First-principles data

DFT-r2SCAN predicts that Au2RbKCs2P2 (Pm) has a calculated band gap of 1.01 eV.

DFT-HSE06 predicts that InZnSr4 (P4/mmm) (+2.4% uniaxial strain along [001]) has a calculated band gap of 0.00 eV.

mTASK gives Sc2CsRbTe4 (P-6m2) a calculated band gap of 2.07 eV.

r2SCAN+SOC gives Ti2NbV3N6 (R3) a calculated band gap of 0.00 eV.

M06 predicts that NbLaS4 (C2/c) has a calculated band gap of 1.81 eV.

HISS gives Sn4S3O3 (Cm) a calculated band gap of 1.73 eV.

DFT-HSE06 predicts that AgCsAsCl6 (C2) (+1% uniaxial strain along [001], other dimensions held) has a calculated band gap of 0.00 eV.

WC predicts that GaAlV6 (Pm-3) has a calculated band gap of 0.00 eV.